According to PET-OMat-S (machine-learned potential), a Fe_Co center in Co4IrTi (F-43m) (site fraction 1/16) has a ΔE_sub of -0.08 eV.
At the MS0 level, the (001) surface of CsAuSe2S (C2/c) (7.0 Å film) shows a computed energy band gap of 2.13 eV.